Ag2Au3Ga [C2/c] by r²SCAN -> volume 17.3 Å3/atom
MgCd4Se5 [I-4] by strained cells' levels (r2SCAN, without spin-orbit coupling) -> hole deformation potential 1.1 eV
trigonal GaGeSe [P-3m1] by r2SCAN+D4 -> volume 24.1 Å3/atom
orthorhombic GdTiMoO6 (gadolinium titanium molybdenum oxide) [P2_12_12_1] by r2SCAN+U, with HSE06's ε∞ -> maximum phonon frequency ω_max at Γ (with NAC) 849 cm⁻¹, maximum refractive index n over all polarization directions 2.40
LaIr2Si2 [I4/mmm], (105) surface by r²SCAN -> surface formation energy 1.63 J/m2
orthorhombic YAcO3 (yttrium actinium oxide) [Pnma] by r²SCAN -> volume 16.0 Å3/atom
rhombohedral Mo3Re2C4 (molybdenum rhenium carbide) [R3m] by r²SCAN -> G 250 GPa, E 614 GPa
orthorhombic MnAlF5 (manganese aluminum fluoride) [Cmcm] by r2SCAN+U -> bulk modulus K 96 GPa
Ge2ON2 [Cmc21] by r²SCAN -> formation energy -0.66 eV atom⁻¹
Y2ThRu6 [C2/c] by r²SCAN -> volume 18.0 Å3/atom
tetragonal ordered Ge0.9Si0.1 [I-4m2] by HSE06 -> calculated electronic band gap 0.89 eV
monoclinic Nb2Sn2Ti2GaScO16 [P2] by Meep, on r2SCAN with the gap of HSE06 -> polarization extinction ratio (PER) of the wire grid at 193 nm 40.8 dB, transmittance of the wire-grid polariser at a wavelength of 193 nm 26 %
Zn4Sn3O10 [Pmn21] by r²SCAN -> volume 11.9 Å3/atom
ZnAl2SnAs4 [I-42m], carriers: electrons by PBEsol, with HSE06's band energies -> acoustic phonon contribution to electron resistivity (to the nearest 5%) 5 %, DOS effective mass m*d of electrons with HSE06 band energies 0.30 m0
triclinic Ga8Mg3Se9S6 [P1] by r²SCAN -> G 22 GPa, E 55 GPa
tetragonal LaScNi2Bi2 intermetallic [P-4m2], temperature: 300, bands: hse06, doping: 20 by Boltzmann transport with scattering in proportion to the density of states (r2SCAN's bands fitted to HSE06's, with spin-orbit coupling) -> thermoelectric power for 10²⁰ electrons/cm³ at 300 K assuming a relaxation time inversely proportional to the density of states -172 uV/K, Seebeck coefficient α at 300 K for 10²⁰ cm⁻³ hole doping with relaxation time τ ∝ 1/DOS 41 uV/K